At the DFT-PBEsol level, Th3La3Cs2Ge5Se7 (#1) shows a formation energy of -1.27 eV per atom.
At the r2SCAN+rVV10 level, SnCs2GeS4 (#2) shows a formation energy of -0.94 eV per atom.
At the r2SCAN+rVV10 level, CdSn4Te5 (R-3m) shows a mass per unit volume of 6.60 g/cm³, a cohesive energy of 3.08 eV per atom and a density of states at the Fermi level of 0.012 per eV per atom.
At the DFT-r2SCAN level, the (11-2) facet of ZrMgY2O6 (#14) (against: GaAs) (remark: about 0.5 eV less on a face of like energy) shows an ionisation energy I at the semilocal level of 7.08 eV and an E_vac − E_CBM (semilocal DFT) of 1.92 eV.
According to r2SCAN+rVV10, the (11-1) surface of Mg3In4Se9 (C2) has a surface energy γ of 0.63 J/m2.
At the DFT-r2SCAN level, the (113) facet of Cu5BaSi3 (#63) shows a surface energy γ of 1.08 J/m2.
According to DFT-r2SCAN, TiMoN2 (P63/mmc) has a mass per unit volume of 7.33 g/cm³, a cohesive energy of 6.01 eV per atom and a density of states at the Fermi level of 0.69 per eV per atom.
At the DFT-r2SCAN level, calcium indium sulfide (#66) shows a magnetic moment per atom of 0.00 μB/atom.
At the DFT-r2SCAN level, Ca4BaS5 (#139) shows a magnetic moment per atom of 0.00 μB/atom.
According to HSE06+D3, GeSi17C18 (#6) has a formation energy of -0.31 eV per atom.
At the DFT-r2SCAN level, the (111) facet of Ni17B8 (#225) (remark: on (111), next to Ni) shows a DFT-r2SCAN reaction barrier for CH4 dissociation starting from the free molecule and clean surface of 0.15 eV, an energy barrier for CH4 dissociation from the molecularly adsorbed state (r²SCAN) of 0.60 eV, an ETS(CH4 dissociation, r²SCAN) of 0.15 eV and a r2SCAN dissociative adsorption energy of CH4 (adjacent fragments) of 0.00 eV.
According to DFT-r2SCAN, CsCl-type CdLa (#221) has a formation energy of -0.37 eV per atom.